Computed values

1. TiN(111), with a full layer of O in the places of the next N, and H on one O in three, dimethylbis(methylcyclopentadienyl)hafnium adsorbed, 1.62 nm² cell: rev-vdW-DF2//r2SCAN+rVV10 (remark: not checked against measurements) molecular adsorption energy (negative if bound) -0.92 eV
2. Mo(110) + (2×1)-O(3-fold hollow) at θ = 1/2, tricarbonyl(trimethylenemethane)ruthenium adsorbed on a full inhibitor layer of (dimethylamino)trimethylsilane (bound by SiMe3(NMe2) → SiC3H9* + C2H6N*; 1.1 per nm²), 1.82 nm² surface unit cell: transition-state theory on r2SCAN+rVV10 (remark: not checked against measurements; with estimated vibrations) Arrhenius activation energy of molecular desorption at 250 °C 0.59 eV, log10 of the prefactor of molecular desorption in s⁻¹ at 250 °C 17.6, common logarithm of k_des in s⁻¹ for the molecularly adsorbed species leaving intact at 150 °C 10.6, common logarithm of k_des in s⁻¹ for the molecularly adsorbed species leaving intact at 250 °C 11.9, common logarithm of k_des in s⁻¹ for the molecularly adsorbed species leaving intact at 350 °C 12.8
3. a-Si3N4 slab terminated by NH2 (4.3 nm⁻²) and NH (4.3 nm⁻²), reaction [C6H12BO2]* + Ru(tmm)(CO)3 → [C6H12BO2]Ru(tmm)(CO)2* + CO (Ru(tmm)(CO)3 = tricarbonyl(trimethylenemethane)ruthenium) at a full inhibitor layer of pinacolborane (bound by HBpin + H* → BC6H12O2* + H2; 1.7 per nm²), A = 1.16 nm², P = 10 Pa: transition-state theory on r2SCAN+rVV10 (remark: not checked against measurements; its edge-sharing tetrahedra may be unusually reactive; one patch of a glass that a learned potential made; the slab has a lower form; with estimated vibrations) log10(r_net / s⁻¹) per site at 150 °C, competing reactions neglected -20.1, log10(r_net / s⁻¹) per site at 250 °C, competing reactions neglected -16.3, log10(r_net / s⁻¹) per site at 350 °C, competing reactions neglected -13.7
4. aminated m-HfO2(001) with 3.8 bridging NH2/nm² and 3.8 bridging OH/nm², reaction O-H* + MoCl5 → O-MoCl4* + HCl, 1.06 nm² surface unit cell: r2SCAN+rVV10 (remark: not checked against measurements; the slab has a lower form) ΔE, separated reactants → adsorbed products -1.55 eV, overall energy change of reaction from isolated reactants to isolated products -1.07 eV, energy cost of desorbing the volatile by-product 0.48 eV
5. clean Ru(0001), bis(1-dimethylamino-2-propoxo)nickel adsorbed, 1.57 nm² surface unit cell: transition-state theory on r2SCAN+rVV10 (remark: the adsorbed molecule has a nearly broken bond) Arrhenius activation energy of molecular desorption at 250 °C 3.47 eV, log10 of the prefactor of molecular desorption in s⁻¹ at 250 °C 18.4, common logarithm of k_des in s⁻¹ for the molecularly adsorbed species leaving intact at 150 °C -22.9, common logarithm of k_des in s⁻¹ for the molecularly adsorbed species leaving intact at 250 °C -15.0, common logarithm of k_des in s⁻¹ for the molecularly adsorbed species leaving intact at 350 °C -9.7, common logarithm of k_des in s⁻¹ for the molecularly adsorbed species leaving intact at 450 °C -5.8
6. hydroxylated (0001) face of hexagonal wurtzite ZnO with OH in bridging positions at 5.6 groups per nm², reaction O-[C3H9Si]* + HfCl4 → O-HfCl3* + [C3H9Si]Cl at a full inhibitor layer of (dimethylamino)trimethylsilane (bound by SiMe3(NMe2) + H* → SiC3H9* + C2H7N; 2.8 per nm²), 1.44 nm² surface unit cell: r2SCAN+rVV10 (remark: the polar slab has an unscreened field) q_Bader of the reacting O atom at the transition state -1.34 e, q_Bader of the reacting Si atom at the transition state 3.00 e, q_Bader of the reacting Hf atom at the transition state 2.58 e, q_Bader of the reacting Cl atom at the transition state -0.67 e
7. Co(0001), with a full layer of H in fcc hollows versus methylated amorphous SiO2 (a model of SiOCH), with 2.8 Si-CH3 and 1.4 OH per nm², initial uptake of bis(ethylcyclopentadienyl)ruthenium with no inhibitor, p_precursor = 10 Pa: transition-state theory on r2SCAN+rVV10 (no better than guessing on published processes) (remark: this method missed its lab check on sticking probabilities; first steps on ideal surfaces, not a film's selectivity; one patch of a glass that a learned potential made; the limits are for a further step that takes 1 s or no time; the slab may have a lower form; this approach missed its lab check on selectivity; uptake on H-covered Co may be too high; uptake on SiOCH may be too high) lower limit of log10 of the uptake rate on hydrogen-covered cobalt over that on SiOCH at 150 °C 2.5, upper-bound estimate of lg[R(H-covered Co)/R(SiOCH)], T = 150 °C 6.5
8. a-SiO2 slab with 4.1 surface OH per nm², reaction O-H* + Ru(EtCp)2 → O-Ru(EtCp)* + EtCpH (Ru(EtCp)2 = bis(ethylcyclopentadienyl)ruthenium) at a full inhibitor layer of bis(dimethylamino)dimethylsilane (bound by SiMe2(NMe2)2 + H* → SiC4H12N* + C2H7N; 2.1 per nm²), less one molecule per cell,, A = 1.45 nm², P = 10 Pa: transition-state theory on HSE06-D3(BJ)//r2SCAN+rVV10 (remark: not checked against measurements; one patch of a glass that a learned potential made; the reference layer relaxed to a lower form; the slab has a lower form; with estimated vibrations) log10(r_net / s⁻¹) per site at 150 °C, competing reactions neglected -21.3, log10(r_net / s⁻¹) per site at 250 °C, competing reactions neglected -17.8, log10(r_net / s⁻¹) per site at 350 °C, competing reactions neglected -15.4
9. clean Cu(111), reaction [C4H9S]* + SiH2(NEt2)2 → NEt2* + [C4H9S]SiH2(NEt2) (SiH2(NEt2)2 = bis(diethylamino)silane) at a full inhibitor layer of butanethiol (bound by BuSH → C4H9S* + ½ H2; 6.1 per nm²), 1.48 nm² surface unit cell: r2SCAN+rVV10 (remark: not checked against measurements; a surface atom is drawn up, over an unknown barrier; from a constrained structure, not a true saddle) transition-state energy relative to the separated reactants 3.39 eV, surface reaction barrier starting from the adsorbed state 3.85 eV
10. Si(100)-(2×1), with one NH2 and one H on each dimer, and every NH2 on the same side of the row, reaction N-H* + HfCp(NMe2)3 → N-Hf(C5H5)(NMe2)2* + HNMe2 (HfCp(NMe2)3 = (cyclopentadienyl)tris(dimethylamido)hafnium), 1.18 nm² cell, gas at 10 Pa: transition-state theory on r2SCAN+rVV10 (remark: this method missed its lab check on sticking probabilities) Arrhenius E_a of the reaction from the adsorbed state at 250 °C 0.44 eV, log10(A / s⁻¹) for the reaction from the adsorbed state at 250 °C 10.4, log k (base 10, k in s⁻¹) for the surface reaction from the adsorbed state at 250 °C 6.2, log10 of the reverse rate constant in s⁻¹ at 250 °C 8.6, decadic logarithm of the reaction probability per incident molecule at 250 °C -6.8
11. wurtzite CoO(0001) with 5.7 bridging OH per nm² (a model of cobalt's native oxide), carrying the product of Ru(tmm)(CO)3 → C7H5O3Ru* + H* (by C-H scission, and then H2O leaves to the gas, taking the surface's OH with it), reaction Ru(CO)3(C4H5)* + H2 → Ru(CO)2(C4H5)(H2)* + CO, 1.40 nm² surface unit cell: optB88-vdW//r2SCAN+rVV10 (remark: not checked against measurements; the precursor's own reaction is doubtful; this method nearly closes the oxide's gap) ΔE, separated reactants → adsorbed products 0.67 eV, overall energy change of reaction from isolated reactants to isolated products 1.30 eV, energy cost of desorbing the volatile by-product 0.63 eV
12. pristine tetragonal W2N(001) adopting the β-Mo2N structure, reaction MoCl5 → MoCl3* + Cl* + Cl* (in which further bonds part too), A = 1.46 nm², P = 10 Pa: transition-state theory on rev-vdW-DF2//r2SCAN+rVV10 (remark: this method missed its lab check on sticking probabilities; its electronic state is in doubt; other bonds change too; the slab has a lower form) log10 of the reverse rate constant in s⁻¹ at 250 °C 5.6
13. clean W(110), reaction [C4H9S]* + Ta(NtBu)(NMe2)3 → NMe2* + [C4H9S]Ta(NtBu)(NMe2)2 (Ta(NtBu)(NMe2)3 = (tert-butylimido)tris(dimethylamido)tantalum) at a full inhibitor layer of butanethiol (bound by BuSH → C4H9S* + ½ H2; 6.1 per nm²), less one molecule per cell,, A = 1.48 nm², P = 10 Pa: transition-state theory on r2SCAN+rVV10 (remark: not checked against measurements; from a constrained structure, not a true saddle; the reference layer relaxed to a lower form; with estimated vibrations) log10(A / s⁻¹) for the reaction from the adsorbed state at 250 °C 9.1, log k (base 10, k in s⁻¹) for the surface reaction from the adsorbed state at 250 °C -45.7
14. Si(100)-(2×1) surface with two H per dimer (one on each atom) versus an amorphous SiO2 surface with 4.1 OH sites per nm², initial uptake of bis(2,4-dimethylpentadienyl)ruthenium with no inhibitor, p_precursor = 10 Pa: transition-state theory on optB88-vdW//r2SCAN+rVV10 (no better than guessing on published processes) (remark: r2SCAN+rVV10 missed its lab check on sticking probabilities; first steps on ideal surfaces, not a film's selectivity; one patch of a glass that a learned potential made; the limits are for a further step that takes 1 s or no time; the slab has a lower form; this approach missed its lab check on selectivity; uptake on H-terminated Si may be too low; uptake on SiO2 is rough) lower bound on log10 of the ratio of the uptake rate on H-terminated Si to that on SiO2 at 150 °C -9.5, upper limit at 150 °C of log10(uptake rate on H-terminated Si / uptake rate on SiO2) -3.5
15. amorphous TiO2 with 4.1 OH per nm² after the reaction O-H* + MoO2(acac)2 → O-MoO2(acac)* + Hacac, reaction MoO2(acac)* + H2 → MoHO2* + Hacac, A = 1.46 nm², P = 10 Pa: transition-state theory on HSE06-D3(BJ)//r2SCAN+rVV10 (remark: not checked against measurements; one patch of a glass that a learned potential made; the precursor's own reaction is doubtful) Arrhenius desorption energy E_des of the gaseous product, T = 250 °C 1.26 eV, log10 k_des (k_des in s⁻¹) for the gaseous product at 250 °C 6.0
16. amorphous InGaZnO4 surface of 6.9 OH/nm² carrying the O-MoOCl3* product of the MoOCl4 step O-H* + MoOCl4 → O-MoOCl3* + HCl, H2 adsorbed, 1.16 nm² surface unit cell: optB88-vdW//r2SCAN+rVV10 (remark: not checked against measurements; one patch of a glass that a learned potential made; the precursor's own reaction is doubtful; the reference surface relaxed to a lower form; the slab has a lower form) molecular adsorption energy (negative if bound) -0.13 eV
17. clean Co(0001), reaction Ru(acac)2(CO)2 → C12H13O6Ru* + H* (by C-H scission; Ru(acac)2(CO)2 = bis(acetylacetonato)dicarbonylruthenium), A = 1.47 nm², P = 10 Pa: transition-state theory on optB88-vdW//r2SCAN+rVV10 (remark: r2SCAN+rVV10 missed its lab check on sticking probabilities; a higher saddle may lie on the way; an unconfirmed saddle; from a constrained structure, not a true saddle) log10 of the reverse rate constant in s⁻¹ at 250 °C 5.6, decadic logarithm of the reaction probability per incident molecule at 250 °C 0.0
18. clean c-TaN(100), distorted, reaction HfCpCl3 → C5H4Cl3Hf* + H* (by C-H scission, on the surface's metal atoms; HfCpCl3 = trichloro(cyclopentadienyl)hafnium), A = 1.54 nm², P = 10 Pa: transition-state theory on optB88-vdW//r2SCAN+rVV10 (remark: r2SCAN+rVV10 missed its lab check on sticking probabilities; a structure isn't fully relaxed; its electronic state is in doubt; the ideal slab's distortion is peculiar to this cell; with estimated vibrations) log10 of the reverse rate constant in s⁻¹ at 250 °C -2.1, decadic logarithm of the reaction probability per incident molecule at 250 °C 0.0
19. amorphous MoO3 with 4.1 OH per nm² (a model of molybdenum's native oxide), reaction O-H* + Ru(EtCp)2 → O-Ru(EtCp)* + EtCpH (Ru(EtCp)2 = bis(ethylcyclopentadienyl)ruthenium) at a full inhibitor layer of ethanol (bound by EtOH + OH* → C2H5O* + H2O; 3.4 per nm²), less one molecule per cell,, 1.46 nm² cell: optB88-vdW//r2SCAN+rVV10 (remark: not checked against measurements; a structure isn't fully relaxed; one patch of a glass that a learned potential made) overall energy change of reaction from isolated reactants to isolated products 0.32 eV
20. a-Al2O3 slab with 7.2 surface OH per nm², reaction O-[C3H9Si]* + MoO2(acac)2 → O-MoO(acac)2(O[C3H9Si])* (MoO2(acac)2 = bis(acetylacetonato)dioxomolybdenum) at a full inhibitor layer of (dimethylamino)trimethylsilane (bound by SiMe3(NMe2) + H* → SiC3H9* + C2H7N; 2.7 per nm²), less one molecule per cell,, A = 1.11 nm², P = 10 Pa: transition-state theory on optB88-vdW//r2SCAN+rVV10 (remark: not checked against measurements; an unconfirmed saddle; crowded by its periodic images; one patch of a glass that a learned potential made; the slab has a lower form; with estimated vibrations) log k (base 10, k in s⁻¹) for the surface reaction from the adsorbed state at 250 °C -11.5
21. amorphous Ta2O5 with 4.7 OH per nm² on which Mo(cht)(CO)3 has adsorbed as Mo(cht)(CO)2* with release of CO, H2 adsorbed, 1.27 nm² surface unit cell: optB88-vdW//r2SCAN+rVV10 (remark: not checked against measurements; one patch of a glass that a learned potential made; the slab has a lower form) molecular adsorption energy (negative if bound) -0.13 eV